DFT results

BiAgO$_2$ (space group P2$_1$/m, No. 11) / r2SCAN+SOC / undoped carriers of each sign (900 K): 2e+16 per cm³
NbKS$_2$ (space group P6$_3$/mmc, No. 194) / HSE06+SOC / undoped carriers of each sign (900 K): 5e+16 per cm³
RbBiS2 (space group R-3m) / HSE06+SOC / undoped carriers of each sign (900 K): 2.6e+16 per cm³
HgZnS2 (space group Cm) / r2SCAN+SOC (remark: The undoped crystal's own electrons and holes change the coefficient by 10 μV/K or more up to 10¹⁸ per cm³ at 900 K, and the second set's often at heavier doping and lower temperature too. Those values hang on the gap, and on giving electrons and holes the same relaxation time. r2SCAN usually makes a gap too narrow. HSE06 gives these bands a gap of 1.52 eV) / undoped carriers of each sign (600 K): 3e+15 per cm³ / undoped carriers of each sign (900 K): 1.2e+17 per cm³
LuTlTe$_2$ (space group R-3m, No. 166) / HSE06+SOC / undoped carriers of each sign (600 K): 1.8e+16 per cm³ / undoped carriers of each sign (900 K): 4.4e+17 per cm³
SnY$_4$Te$_4$ (space group C2/m, No. 12) / HSE06+SOC / undoped carriers of each sign (300 K): 6.9e+19 per cm³ / undoped carriers of each sign (600 K): 8.7e+19 per cm³ / undoped carriers of each sign (900 K): 1.2e+20 per cm³
MoS2 (space group P63/mmc) / HSE06+SOC / undoped carriers of each sign (900 K): 3.5e+15 per cm³
KSe3 (space group C2) / HSE06+SOC / undoped carriers of each sign (600 K): 1.4e+15 per cm³ / undoped carriers of each sign (900 K): 1.2e+17 per cm³